DFT results

crystal  case  theory  remark  result
Mn substituted for Si at the coincidence interface of tetragonal WSi2(110) and the Si-terminated 3C-SiC(111) surface  interfacial solute density of one atom per 0.71 nm², 4:9 surface cells in coincidence at 0.2°, SiC side strained by -1.7% and -2.5%  r²SCAN  this method missed its lab check; an idealized interface, with no sites tried inside the SiC; may not be fully relaxed  Rice-Wang change in the work of separation per solute atom (negative if embrittling) (solute on the WSi2 fracture surface) -0.47 eV; change in the work of separation per area (solute on the WSi2 fracture surface) -0.11 J/m²
Y solute atom at the [1-10]-axis Σ11 symmetric tilt CSL boundary on the (113) plane of fcc Cu  one segregated atom for every 0.85 nm² of boundary  r²SCAN  only its sign was checked against measurements  Rice-Wang change in the work of separation per solute atom (negative if embrittling) (solute at its most stable site on either fracture surface) -1.32 eV; change in the work of separation per area (solute at its most stable site on either fracture surface) -0.25 J/m²
Mo at the coincidence interface of Rh(111) with bcc Ta(110)  one solute atom per 0.75 nm², matched at 6:5 surface cells, rotated by 19.5°, Ta strained by -0.4% and -2.4%  r²SCAN  this method missed its lab check; an idealized interface, with no sites tried inside the Ta; the host has moments that may be an artifact; the conductor would break within itself first  Rice-Wang change in the work of separation per solute atom (negative if embrittling) (solute on the Ta fracture surface) 2.13 eV; change in the work of separation per area (solute on the Ta fracture surface) 0.45 J/m²
phosphorus at the coincidence-site-lattice interface between ruthenium (0001) and titanium (0001)  1 solute per 1.01 nm², 16:13 surface unit cell match, twist angle 13.9°, Ti strain 2.2% and 2.2%  RPBE  the same calculation in r2SCAN missed its lab check; an idealized interface, with no sites tried inside the Ti; a lower structure may exist; the conductor would break within itself first  Rice-Wang change in the work of separation per solute atom (negative if embrittling) (solute on the Ti fracture surface) -0.96 eV
interfacial Sc in the Mo(110)/N-TiN(111) coincidence interface (N-terminated TiN)  interfacial solute density of one atom per 0.98 nm², 14:13 surface cells in coincidence at 0.8°, TiN side strained by 0.2% and -2.7%  RPBE  the same calculation in r2SCAN missed its lab check; an idealized interface, with no sites tried inside the TiN; the fracture surfaces are metastable  Rice-Wang change in the work of separation per solute atom (negative if embrittling) (solute on the Mo fracture surface) 0.38 eV
Ru substituting for Sc at the coincidence interface of Al3Sc(111) with Ru(0001)  1 solute per 0.87 nm², 3:13 surface unit cell match, twist angle 16.1°, Ru strain 2.7% and 2.7%  RPBE  the same calculation in r2SCAN missed its lab check; an idealized interface, with no sites tried inside the Ru; the conductor would break within itself first  Rice-Wang change in the work of separation per solute atom (negative if embrittling) (solute on the Ru fracture surface) 3.29 eV
Mg at the Ir(111)/β-Si3N4(0001) coincidence interface  interfacial solute density of one atom per 1.60 nm², 25:3 surface cells in coincidence at 30°, Si3N4 side strained by 3.2% and 3.2%  GGA-PBEsol  the same calculation in r2SCAN missed its lab check; an idealized interface, with no sites tried inside the Si3N4; the fracture surfaces are metastable  Rice-Wang change in the work of separation per solute atom (negative if embrittling) (solute on the Ir fracture surface) 0.75 eV
Ga at the hcp Ru Σ7 (21-30)[0001] symmetric tilt GB  one segregated atom for every 0.61 nm² of boundary  GGA-PBEsol  only its sign in r2SCAN was checked against measurements; the host has moments that may be an artifact  Rice-Wang change in the work of separation per solute atom (negative if embrittling) (solute left where the cleavage finds it) -0.93 eV
Si at the Σ7 (321)[-111] STGB of bcc W  one segregated atom for every 0.94 nm² of boundary  r²SCAN  only its sign was checked against measurements  Rice-Wang change in the work of separation per solute atom (negative if embrittling) (solute at its most stable site on either fracture surface) -0.99 eV; change in the work of separation per area (solute at its most stable site on either fracture surface) -0.17 J/m²
Sn at the coincidence interface of Mo(110) with two sheets of graphene  one solute atom per 1.12 nm², matched at 16:22 surface cells, rotated by 6.2°, graphene strained by -0.1% and -2.6%  RPBE+D4  the same calculation in r2SCAN missed its lab check; an idealized interface, with no sites tried inside the graphene; its dispersion energy is unsure; its electronic state is unsure  Rice-Wang change in the work of separation per solute atom (negative if embrittling) (solute on the Mo fracture surface) -0.63 eV
Cl impurity at the coincidence-matched Ru(0001)/bilayer-graphene heterointerface  area per solute 0.82 nm², commensurate at 13:16 surface cells, twist angle of 13.9°, in-plane strains of -1% and -1% in the graphene  rev-vdW-DF2  the same calculation in r2SCAN missed its lab check; an idealized interface, with no sites tried inside the graphene  Rice-Wang change in the work of separation per solute atom (negative if embrittling) (solute on the graphene fracture surface) -0.16 eV
metastable Al-terminated θ-CuAl2(001)/Ta-terminated WC-type TaN(0001) coincidence interface with Si substituting for Al  interfacial solute density of one atom per 1.08 nm², 3:15 surface cells in coincidence at 15°, TaN side strained by 0.1% and -3.7%  GGA-PBEsol  the same calculation in r2SCAN missed its lab check; an idealized interface, with no sites tried inside the TaN; the clean interface may be only metastable; the fracture surfaces are metastable; the conductor would break within itself first  Rice-Wang change in the work of separation per solute atom (negative if embrittling) (solute on the CuAl2 fracture surface) -0.26 eV